Computed values

| formula | system | method | remark | result |
|---|---|---|---|---|
| Al2O3/Ge(001) interface with a nearby oxygen vacancy | 0.6 Å into the amorphous Al2O3 from interface 2, the lower (001) face of Ge against Al2O3, at a site bonded to 1 Al + 2 Ge | HSE06 | one site in one model; one charge is only metastable; this method missed its lab check; includes rebonding | vertical level above valence band of Ge (charge -1 to 0) 0.13 eV; relaxation energy after the vertical transition (charge -1 to 0) 1.39 eV; mass-weighted displacement ΔQ between the charge states (0/-1) 8.7 amu^½ Å |
| interface-near V_Ge in pseudomorphically strained Ge on Si(001) | 5.1 Å into the Ge from interface 1, at a site bonded to 4 Ge | HSE06 | one site in one model; this method missed its lab check | vertical level above valence band of Ge (charge -2 to -1) 0.15 eV; relaxation energy after the vertical transition (charge -2 to -1) 0.13 eV; mass-weighted displacement ΔQ between the charge states (-1/-2) 3.2 amu^½ Å |